Computed values

Task: estimate the rev-vdW-DF2//r²SCAN+rVV10 result for N2 adsorbed on the clean, buckled-dimer Si(100)-p(2×2) surface (coverage 0.85 per nm², intact) (remark: the same calculation in r2SCAN+rVV10 missed its lab check).
Answer: energy of adsorption, negative when adsorption is favorable -0.19 eV

Q: What does r²SCAN give for Si-terminated fluorite NiSi2(111) under a thin melt-quenched TiN layer (layer of 44 atoms per nm², mean of 2 samples, cut with its top layer 0.78 Å above the next (Ni) layer, 151 Å² surface cell) (remark: not checked against measurements; a learned potential made the layer; so thin a layer can crystallize, which makes the result depend on the cell)?
A: The k∥-conserving fraction of electron reflection is 0.54 and the interband share of electron reflection is 0.38.

Q: What does r²SCAN+rVV10 give for perovskite NdScO3 (stress-free, space group Pnma) (remark: not checked against measurements; 4f levels left out)?
A: The relative contribution of O orbitals to the VB edge is 0.96, the Sc weight at the conduction band minimum (CBM) is 0.78, the Nd weight at the conduction band minimum (CBM) is 0.12 and the O weight at the conduction band minimum (CBM) is 0.10.

Q: What does transition-state theory on HSE06-D3(BJ)//r²SCAN+rVV10 give for the reaction PH3 → PH2* + H* (opening one of the surface's Si-Ge bonds) on dimerized (100) face of Si0.5Ge0.5 (2×1 reconstruction, every dimer atom singly H-terminated) (1.22 nm² cell, gas at 10 Pa) (remark: r2SCAN+rVV10 missed its lab check on sticking probabilities; one random arrangement of the alloy; the product can fall back, so it assumes a further step that takes 1 s)?
A: The common logarithm of the net per-site reaction rate in s⁻¹ at 150 °C, competition from other reactions ignored is -14.2, the common logarithm of the net per-site reaction rate in s⁻¹ at 250 °C, competition from other reactions ignored is -11.3, the common logarithm of the net per-site reaction rate in s⁻¹ at 350 °C, competition from other reactions ignored is -9.4 and the common logarithm of the net per-site reaction rate in s⁻¹ at 450 °C, competition from other reactions ignored is -9.1.

Q: What does r²SCAN+rVV10 give for m-phase HfO2 (P21/c) containing aluminum at 6.25% and tantalum at 6.25% of all cations (clamped to the polar phase's (001) plane at -2% biaxial strain, in its own lowest orientation, one quasi-random Hf28Al2Ta2O64 cell) (remark: not checked against measurements)?
A: The orientationally averaged static dielectric constant, clamped cell is 17.3, the static εzz at fixed strain, z along the film normal, the long axis along z and the twofold axis normal to z is 14.9, the mean optical dielectric constant is 4.62, the lowest principal static κ at fixed strain is 14.5, the intermediate principal value of the clamped static dielectric tensor is 18.6 and the maximum principal static dielectric constant, strain-clamped is 18.9.

Task: estimate the ωB97X-D3(BJ) result for gaseous OsF4 (name: osmium tetrafluoride) (remark: a ground state's spin is unsure).
Answer: zero-point vibrational energy 0.232 eV, harmonic frequency of the softest vibrational mode 56 1/cm and highest ν_harm 720 1/cm

Q: What does transition-state theory on optB88-vdW//r²SCAN+rVV10 give for bis(ethylcyclopentadienyl)ruthenium adsorbed on a full inhibitor layer of butanal (bound by butanal + H* → C4H9O*; 3.0 per nm²) on hydroxylated monoclinic ZrO2(-111), with 4.5 bridging OH per nm² (1.33 nm² cell) (remark: not checked against measurements; with estimated vibrations)?
A: The Arrhenius activation energy of molecular desorption at 250 °C is 0.77 eV, the log10 of the molecular desorption rate constant in s⁻¹ at 150 °C is 9.0, the log10 of the molecular desorption rate constant in s⁻¹ at 250 °C is 10.8 and the log10 of the molecular desorption rate constant in s⁻¹ at 350 °C is 12.0.

Task: estimate the one-shot HSE06 on r²SCAN+rVV10 orbitals and geometries result for an m-HfO2 (011) slab in vacuum (P21/c, 7 cation layers) (bare) (remark: not checked against measurements; the k-mesh can miss a band edge).
Answer: electron affinity from the bulk band edge for the surface with the higher vacuum level 1.84 eV and electron affinity χ of the lower-E_vac face, referenced to the bulk conduction band minimum 1.35 eV

Q: What does r²SCAN+rVV10 give for the reaction N-H* + Hf(MeCp)2Me(OMe) → N-Hf(MeCp)2Me* + MeOH (with that N pulled off the surface, so that the unit has no bond to the surface; Hf(MeCp)2Me(OMe) = methoxo(methyl)bis(methylcyclopentadienyl)hafnium) on NH2/NH3-terminated AlN(0001), with NH2 on 3/4 and NH3 on 1/4 of the topmost Al atoms (1.00 nm² cell) (remark: the polar slab has an unscreened field)?
A: The dTS(H–O) of the bond formed in the reaction is 1.07 Å, the dTS(Hf–N) of the bond formed in the reaction is 2.22 Å, the dTS(N–H) of the bond cleaved in the reaction is 1.46 Å and the lower bound on the imaginary frequency along the reaction coordinate at the transition state is 169 1/cm.

Q: What does ωB97M-V//ωB97X-D3(BJ) give for the gas-phase dissociative ionization e⁻ + GaMe2Ph → GaMePh⁺ + CH3 + 2 e⁻ (remark: not checked against measurements)?
A: The thermochemical threshold at 0 K is 9.10 eV.

Q: What does r²SCAN+rVV10 give for hexafluorobutadiene adsorbed on bare Cu(111) (coverage 1.14 per nm², intact)?
A: The net Bader charge of the adsorbate is -0.85 e and the adsorbate-induced work-function shift, Δφ is 0.46 eV.

Q: What does r²SCAN-D4/SMD//B3LYP-D4 with no outer waters give for the aqueous equilibrium [Ag(CN)(H2O)2] + CN⁻ ⇌ [Ag(CN)2]⁻ + 2 H2O (ligand, in any protonation state: cyanide) (remark: the same calculation in ωB97M-V/SMD missed its lab check; the method's mean absolute error on like measurements is 8.8 log units)?
A: The log₁₀ K_bind (25 °C) is 17.7.

Task: estimate the r²SCAN+rVV10 result for a vacuum-separated Hf0.5Zr0.5O2 (111) slab containing 2 cation planes and constructed from the non-centrosymmetric orthorhombic structure (space group Pca2_1) (polar axis c, Hf and Zr in alternate planes, with 1 × (F⁻ added on the positive face and O replaced by F on the negative face) per 45 Å² cell) (remark: not checked against measurements).
Answer: mean d(M–O_4c) at the P⁻ surface 2.19 Å and avg. O Bader charge (bound to 4 cations, negative polar face) -1.33 e

Q: What does ωB97M-V/SMD//B3LYP-D4 give for the aqueous cleavage of the Si-Si bond of SiH(SiH3)(OH)-SiH3 (a cluster model of silicon) by H3PO4 (3 further explicit waters, etchant at 1 mol/L, direct path with no adduct) (remark: this method missed its lab check)?
A: The ΔG(separated reactants → reactant complex) at 25 °C is 26.8 kJ/mol, the Gibbs free energy of the transition state (Si–O formation, Si–Si cleavage and 2 H transfers) relative to the separated reactants at 25 °C is 107.6 kJ/mol and the ΔG(separated reactants → product complex) at 25 °C is -74.2 kJ/mol.

Task: estimate the r²SCAN with a full core hole result for an O atom (neighbours Ga at 1.84 Å (which has 4 O), Ga at 2.09 Å (5 O), Zn at 2.25 Å (5 O), In at 2.25 Å (6 O)) in am-InGaZnO4 (defect-free, quenched sample 1, 1 eV broadening, energy scale calibrated to ZnO's measured peak) (remark: not checked against measurements; a learned potential made the glass).
Answer: σ_peak (O K-edge absorption, 1st of 2 peaks) 1.19 Mb and oxygen K-edge photoabsorption cross section at peak 2 of 2 0.91 Mb

Q: What does r²SCAN on r²SCAN+rVV10 geometries give for a surface Si atom (bonded to 3 O, and to O of the adsorbate; 1.5 Å below the adsorbate-free surface's top heavy atom) beside reacted acetone (turned into C4H9O (with CH3 from the slab, on Si)) on CH3-terminated amorphous SiO2 (4.1 Si-CH3 nm⁻²) (coverage 0.69 per nm²) (remark: one small patch, and a learned potential made the glass; other products may be lower)?
A: The ground-state Bader charge of Si is 3.21 e and the net Bader charge of the core-ionized silicon atom, core-hole charge included is 3.44 e.

Task: estimate the PBEsol at r²SCAN's lattice result for a nitrogen-on-oxygen substitution (N_O) in bixbyite In2O3 (charge +2, C1 symmetry, local vibrational mode: the only one, mainly a stretch of O-N) (remark: its lab check passed, but had no case like this).
Answer: mode frequency (harmonic) 966 1/cm

Q: What does LDA give for polar orthorhombic (Pca21) ZrO2 with Ca on 3.12% of the cation sites and compensating vacancies on 1.56% of the O sites ((111) film at -1% biaxial strain, one quasi-random Zr31CaO63 cell) (remark: not checked against measurements)?
A: The orientationally averaged static dielectric constant, clamped cell is 24.3, the εzz^S (static, z along the film normal) is 25.2, the mean optical dielectric constant is 5.42, the static dielectric constant along the long a axis at fixed strain is 20.6, the static dielectric constant along b at fixed strain is 25.4 and the static relative permittivity εr along the polar c-axis at constant strain is 26.8.

Task: estimate the HSE06 ΔSCF on r²SCAN+rVV10 geometries result for an F atom (bonded to Al of the surface) of reacted SiF4 (split into F3Si (on Al, F and O) and F (on Al)) on amorphous Al2O3 with 7.2 F atoms/nm² (coverage 0.90 per nm²) (remark: not checked against measurements; one small patch, and a learned potential made the glass; the surface is metastable, as it has a lower form; other products may be lower).
Answer: F 1s CLS vs. Si-bonded F in gas-phase SiF4 -3.48 eV

Task: estimate the DD-PBE0 result for interstitial hydrogen in amorphous indium gallium zinc oxide (In:Ga:Zn = 3:2:1) (174-atom sample no. 4) (remark: a learned potential made the glass; the activation energy is too high, to judge by measurements).
Answer: percolation barrier for migration, referenced to the deepest site, charge +1 1.32 eV

Task: estimate the r²SCAN + spin-orbit coupling result for CsTe2O6 (Fd-3m) (r2SCAN structure) (remark: its Fermi surface is small, so slight doping could change this greatly).
Answer: average Fermi velocity 6.10 ×10⁵ m/s

Q: What does PBE0-D3(BJ)//ωB97X-D3(BJ) give for the vapor-phase conversion of PtCl2(CO)2 and SiH2I2 into PtClI(CO)2 and SiH2ClI by exchange of ligands (remark: not checked against measurements)?
A: The H(TS) − H(separated reactants) at 298 K on the singlet (S = 0) surface is 62.8 kJ/mol.

Task: estimate the HSE06 on r²SCAN+rVV10 geometries result for oxygen-deficient antipolar Pbca Hf0.5Zr0.5O2 with cation fractions of 6.25% La and 6.25% Sc compensated by vacancies at 3.12% of the oxygen positions (stress-free, one quasi-random Hf14Zr14La2Sc2O62 cell) (remark: not checked against measurements; the polar phase is strongly distorted).
Answer: E − E_Pca2_1 3.8 meV per formula unit

Q: What does DD-r²SCAN give for Ru on Ga's site in zinc-blende GaP (F-43m) (net spin 2 μB at charge -1 and 3 μB at charge -2) (remark: the spin is unsure; such values missed their lab check)?
A: The vertical emission energy for radiative electron capture at charge state -1 is 0.33 eV, the vertical electron photoionization energy of the defect in charge state -2 is 0.67 eV, the Eem^vert (h⁺ capture, initial q = -2) is 1.69 eV and the optical ionization energy (vertical) for hole detrapping from charge -1 is 2.03 eV.

Task: estimate the transition-state theory on optB88-vdW//r²SCAN+rVV10 result for the reaction MoCl5 → MoCl4* + Cl* at a full inhibitor layer of acetic acid (bound by AcOH → C2H3O2* + ½ H2; 6.8 per nm²) on clean Co(0001) surface (1.47 nm² cell, gas at 10 Pa) (remark: not checked against measurements; a product has no bond to the surface, and might desorb; each molecule is taken to wait as the bound ion; from a constrained structure, not a true saddle; the adsorbed precursor is ionized, so this holds only at about one per cell; the inhibitors move aside, over an unknown barrier; the product can fall back, so it assumes a further step that takes 1 s; with estimated vibrations).
Answer: common logarithm of the net per-site reaction rate in s⁻¹ at 250 °C, competition from other reactions ignored -9.0, common logarithm of the net per-site reaction rate in s⁻¹ at 400 °C, competition from other reactions ignored -9.6 and common logarithm of the net per-site reaction rate in s⁻¹ at 550 °C, competition from other reactions ignored -10.4

Task: estimate the r²SCAN+rVV10 result for polar orthorhombic (Pca21) ZrO2 with Gd on 3.12% of the cation sites, Sc on 3.12% of the cation sites and compensating vacancies on 1.56% of the O sites (stress-free, one quasi-random Zr30GdScO63 cell).
Answer: average effective coordination number of O 3.4 and mean bond distance of O to its bonded neighbours 2.145 Å

Q: What does r²SCAN+rVV10//rev-vdW-DF2 give for the H-elimination step cyclo[CH2CH2CH2CH2CH]* → cyclo[CH2CH2CH2CHCH]* + H* on an Ir(211) slab (remark: not checked against measurements)?
A: The reaction energy at infinite separation of the adsorbed species is -0.96 eV.

Q: What does rev-vdW-DF2 give for one Ni atom on free-standing monolayer 1H-TaS2 with one S vacancy in the upper face (at the transition state for passing through)?
A: The atom height above the monolayer mid-plane is -0.21 Å, the q_Bader(Ni) is 0.03 e, the Hirshfeld spin population of Ni, N↑ − N↓ is 0.00 μB, the net magnetic moment (spin) is 0 μB, the nearest-neighbour Ni–S distance is 2.17 Å and the nearest-neighbour Ni–Ta distance is 2.34 Å.

Q: What does r²SCAN+rVV10//rev-vdW-DF2 give for CO2 surface species on a NiSi2(111) slab with silicon termination (remark: the same calculation in rev-vdW-DF2 missed its lab check)?
A: The Ead (negative = bound) is -0.36 eV and the ΔE_form with H2O, CH4 and H2 gases as the energy reference is 1.97 eV.

Q: What does PBEsol on r²SCAN geometries give for a platinum-on-aluminum substitution (Pt_Al) in NiAl (Pm-3m) (remark: not checked against measurements)?
A: The E_sol(Pt), μ_Pt = E_bulk(Pt), μ_Al = E_bulk(Al) is 0.69 eV.

Task: estimate the ωB97M-V without VV10//ωB97X-D3(BJ) result for gaseous Zn(acac) (name: (acetylacetonato)zinc).
Answer: net dipole moment 2.64 D

Task: estimate the scalar-relativistic r²SCAN result for a two-atom system of uncharged Ti and Au in free space (lowest electronic state found).
Answer: gap from the lowest to the next electron configuration found with the atoms 1.2 Å apart 0.16 eV, gap from the lowest to the next electron configuration found with the atoms 1.3 Å apart 0.03 eV, gap from the lowest to the next electron configuration found with the atoms 1.4 Å apart 0.05 eV, gap from the lowest to the next electron configuration found with the atoms 1.5 Å apart 0.02 eV, gap from the lowest to the next electron configuration found with the atoms 1.6 Å apart 0.03 eV and gap from the lowest to the next electron configuration found with the atoms 1.8 Å apart 0.18 eV